Calculated properties

amorphous InGaZnO4 with a low mass density of 5.53 g cm⁻³, In atom (with a share of the trapped electrons; neighbours O at 2.17, 2.22 and 2.22 Å; nearest metal Zn at 3.07 Å; 1.48 Å from the defect) at an O vacancy with one H 2.6 Å away (charge -1; as H on metal; the missing O was bonded to 2 In and 1 Zn; the metals nearest to the vacant site are In at 1.5 Å, In at 1.9 Å, Zn at 3.3 Å, Zn at 3.4 Å and Zn at 3.5 Å)
functional: HSE06 ΔSCF on r²SCAN geometries
remark: not checked against measurements; a learned potential made the glass; the structure isn't a minimum in HSE06; metals trap two of the electrons, and in HSE06 such forms are almost never as stable as charge +1; without the cell's charged background, about 0.2 eV higher per unit of positive charge
In 3d core-level binding energy shift relative to the In average in the defect-free film: -0.07 eV

amorphous SiO2 on amorphous InGaZnO4, In atom (bonded to 5 O at 2.06 to 2.31 Å; 2.4 Å from the defect's centre; 4.5 Å into the amorphous InGaZnO4 from the interface) at C on O's site with added H (charge +7; 4.5 Å into the amorphous InGaZnO4 from the interface) in a stack
functional: r²SCAN ΔSCF on HSE06 geometries
remark: atoms' shifts narrowly missed their lab check; one small model of the interface; includes a wider rearrangement of the stack; an unsure alignment; atoms move off their sites
ΔEB(In 3d) relative to the same atom in the defect-free system: 1.10 eV

amorphous In-Ga oxide (In:Ga = 1:1), In atom (with a share of the trapped electrons; neighbours O at 2.21, 2.21, 2.24 and 2.50 Å; H at 2.03 Å; nearest metal Ga at 2.71 Å; 1.71 Å from the defect) at an O vacancy with one H 2.1 Å away (charge -1; as H on metal; the missing O was bonded to 1 In and 2 Ga; the metals nearest to the vacant site are Ga at 1.4 Å, In at 1.7 Å, Ga at 2.5 Å, Ga at 3.4 Å and Ga at 3.4 Å)
functional: HSE06 ΔSCF on r²SCAN geometries
remark: not checked against measurements; a learned potential made the glass; the structure isn't a minimum in HSE06; metals trap two of the electrons, and in HSE06 such forms are almost never as stable as charge +1; without the cell's charged background, about 0.2 eV higher per unit of positive charge
In 3d core-level binding energy shift relative to the In average in the defect-free film: -0.37 eV

non-crystalline In–Ga–Zn oxide with [In]:[Ga]:[Zn] = 2:1:1, In atom (neighbours O at 2.15, 2.15, 2.18, 2.25 and 2.39 Å; H at 1.84 Å; nearest metal Zn at 3.22 Å; 1.84 Å from the defect) at interstitial H (charge -1; as H on metal; nearest metals In at 1.8 Å, Ga at 1.9 Å, Ga at 2.7 Å, Ga at 3.2 Å and In at 3.2 Å)
functional: LAK ΔSCF on r²SCAN geometries
remark: not checked against measurements; a learned potential made the glass; the structure isn't a minimum in HSE06; usually not the lowest form at this charge; includes a lasting rearrangement of the glass; without the cell's charged background, about 0.2 eV higher per unit of positive charge
In 3d core-level binding energy shift relative to the In average in the defect-free film: 0.01 eV

non-crystalline In–Ga–Zn oxide with [In]:[Ga]:[Zn] = 2:1:2, In atom (neighbours O at 2.06, 2.06, 2.19 and 2.22 Å; H at 1.85 and 2.37 Å; nearest metal In at 3.12 Å; 1.85 Å from the defect) at an O vacancy holding two H (charge 0; as two H on metals; the missing O was bonded to 1 In, 1 Ga and 1 Zn; nearest metals Ga at 1.7 Å, Zn at 2.1 Å, In at 2.2 Å, Zn at 3.4 Å and Ga at 3.5 Å)
functional: HSE06 ΔSCF on r²SCAN geometries
remark: not checked against measurements; a learned potential made the glass
In 3d core-level binding energy shift relative to the In average in the defect-free film: -0.13 eV

a-Al2O3 on a-InGaZnO4, In atom (bonded to 4 O at 2.08 to 2.29 Å and 1 In at 3.00 Å; 2.0 Å from the defect's centre; 6.0 Å into the amorphous InGaZnO4 from the other interface) at an O vacancy (charge 0; 6.4 Å into the amorphous InGaZnO4 from the interface) in a stack
functional: r²SCAN ΔSCF on HSE06 geometries
remark: atoms' shifts narrowly missed their lab check; one small model of the interface
ΔEB(In 3d) relative to the same atom in the defect-free system: -0.34 eV

non-crystalline In–Ga–Zn oxide with [In]:[Ga]:[Zn] = 3:2:1, In atom (neighbours O at 2.14, 2.14, 2.22, 2.22 and 2.53 Å; H at 1.91 Å; nearest metal Ga at 3.00 Å; 1.91 Å from the defect) at an O vacancy holding two H (charge 0; as two H on metals; the missing O was bonded to 2 In and 1 Ga; nearest metals Ga at 2.0 Å, In at 2.0 Å, In at 2.2 Å, Ga at 3.2 Å and Ga at 3.4 Å)
functional: HSE06 ΔSCF on r²SCAN geometries
remark: not checked against measurements; a learned potential made the glass
In 3d core-level binding energy shift relative to the In average in the defect-free film: 0.16 eV

beta-Ga2O3 in C2/m, In on Ga's site next to Sn on Ga's site, charge +1, on the Ga site with 6 O at 1.94 to 2.07 Å, atom: In with 6 O at 2.06 to 2.23 Å, part of the defect
functional: HSE06 ΔSCF on r²SCAN geometries
remark: such values missed their lab check, which had only other elements
In 3d core-level binding energy shift relative to substitutional In on the Ga site in charge state 0: 0.47 eV

amorphous Al2O3 on amorphous In3GaZn2O8, In atom (bonded to 6 O at 1.99 to 2.46 Å; 3.6 Å from the defect's centre; 6.6 Å into the amorphous In3GaZn2O8 from the other interface) at an O vacancy (charge +2; 6.8 Å into the amorphous In3GaZn2O8 from the interface) in a stack
functional: HSE06 ΔSCF
remark: atoms' shifts narrowly missed their lab check; one small model of the interface; includes a wider rearrangement of the stack; an unsure alignment
ΔEB(In 3d) relative to the same atom in the defect-free system: 0.16 eV

a-InGaO (In:Ga = 1:2), In atom (with a share of the trapped electrons; neighbours O at 2.17, 2.29, 2.31 and 2.34 Å; nearest metal Ga at 2.60 Å; 3.25 Å from the defect) at interstitial H (charge -1; as a hydroxyl; nearest metals Ga at 2.4 Å, Ga at 2.5 Å, Ga at 2.6 Å, Ga at 2.6 Å and In at 2.8 Å)
functional: LAK ΔSCF on r²SCAN geometries
remark: not checked against measurements; a learned potential made the glass; metals trap two of the electrons, and in HSE06 such forms are almost never as stable as charge +1; includes a lasting rearrangement of the glass; without the cell's charged background, about 0.2 eV higher per unit of positive charge
In 3d core-level binding energy shift relative to the In average in the defect-free film: -0.22 eV

non-crystalline In–Ga–Zn oxide with [In]:[Ga]:[Zn] = 3:1:1, In atom (with a share of the trapped electrons; neighbours O at 2.23, 2.29, 2.30 and 2.39 Å; nearest metal In at 3.07 Å; 1.78 Å from the defect) at an O vacancy with one H 2.2 Å away (charge -1; as H on metal; the missing O was bonded to 4 In; the metals nearest to the vacant site are In at 1.8 Å, In at 2.0 Å, In at 2.4 Å, In at 2.6 Å and In at 3.7 Å)
functional: HSE06 ΔSCF on r²SCAN geometries
remark: not checked against measurements; a learned potential made the glass; it may ionize in a larger cell; metals trap two of the electrons, and in HSE06 such forms are almost never as stable as charge +1; without the cell's charged background, about 0.2 eV higher per unit of positive charge
In 3d core-level binding energy shift relative to the In average in the defect-free film: -0.23 eV

amorphous In2O3, In atom (with a share of the trapped electrons; neighbours O at 2.15, 2.20, 2.21 and 2.29 Å; nearest metal In at 2.78 Å; 3.07 Å from the defect) at interstitial H (charge -1; as a hydroxyl; nearest metals In at 2.5 Å, In at 2.6 Å, In at 2.7 Å, In at 2.9 Å and In at 3.0 Å)
functional: r²SCAN ΔSCF
remark: not checked against measurements; a learned potential made the glass; it may ionize in a larger cell; metals trap two of the electrons, and in HSE06 such forms are almost never as stable as charge +1; without the cell's charged background, about 0.2 eV higher per unit of positive charge
In 3d core-level binding energy shift relative to the In average in the defect-free film: -0.27 eV

a-InGaO (In:Ga = 1:5), In atom (with a share of the trapped electrons; neighbours O at 2.11, 2.18, 2.22 and 2.47 Å; nearest metal Ga at 2.68 Å; 3.66 Å from the defect) at interstitial H (charge -1; as a hydroxyl; nearest metals Ga at 2.2 Å, Ga at 2.3 Å, Ga at 2.3 Å, Ga at 2.6 Å and Ga at 2.7 Å)
functional: r²SCAN ΔSCF
remark: not checked against measurements; a learned potential made the glass; metals trap two of the electrons, and in HSE06 such forms are almost never as stable as charge +1; includes a lasting rearrangement of the glass; without the cell's charged background, about 0.2 eV higher per unit of positive charge
In 3d core-level binding energy shift relative to the In average in the defect-free film: -0.37 eV

non-crystalline In–Ga–Zn oxide with [In]:[Ga]:[Zn] = 2:3:1, In atom (neighbours O at 2.07, 2.11, 2.27 and 2.38 Å; H at 1.78 Å; nearest metal Ga at 3.28 Å; 1.65 Å from the defect) at an O vacancy holding one H (charge -1; as H on metal; the missing O was bonded to 2 In and 1 Ga; nearest metals In at 1.6 Å, Ga at 2.4 Å, In at 2.4 Å, Ga at 2.8 Å and Zn at 3.1 Å)
functional: r²SCAN ΔSCF
remark: not checked against measurements; a learned potential made the glass; metals trap two of the electrons, and in HSE06 such forms are almost never as stable as charge +1; without the cell's charged background, about 0.2 eV higher per unit of positive charge
In 3d core-level binding energy shift relative to the In average in the defect-free film: -0.22 eV

a-InZnO (In:Zn = 2:1), In atom (with a share of the trapped electrons; neighbours O at 2.16, 2.17 and 2.19 Å; H at 1.91 Å; nearest metal In at 2.91 Å; 1.56 Å from the defect) at an O vacancy with one H 2.5 Å away (charge -1; as H on metal; the missing O was bonded to 4 In; the metals nearest to the vacant site are In at 1.6 Å, In at 1.9 Å, In at 2.4 Å, In at 2.6 Å and Zn at 3.6 Å)
functional: HSE06 ΔSCF on r²SCAN geometries
remark: not checked against measurements; a learned potential made the glass; it may ionize in a larger cell; metals trap two of the electrons, and in HSE06 such forms are almost never as stable as charge +1; without the cell's charged background, about 0.2 eV higher per unit of positive charge
In 3d core-level binding energy shift relative to the In average in the defect-free film: -0.44 eV

non-crystalline In–Ga–Zn oxide with [In]:[Ga]:[Zn] = 1:4:1, In atom (with a share of the trapped electrons; neighbours O at 2.14, 2.17, 2.20, 2.27 and 2.49 Å; nearest metal Ga at 2.68 Å; 2.75 Å from the defect) at interstitial H (charge -1; as a hydroxyl; nearest metals Ga at 2.5 Å, In at 2.7 Å, In at 2.8 Å, In at 3.2 Å and Ga at 3.2 Å)
functional: LAK ΔSCF on r²SCAN geometries
remark: not checked against measurements; a learned potential made the glass; metals trap two of the electrons, and in HSE06 such forms are almost never as stable as charge +1; without the cell's charged background, about 0.2 eV higher per unit of positive charge
In 3d core-level binding energy shift relative to the In average in the defect-free film: -0.69 eV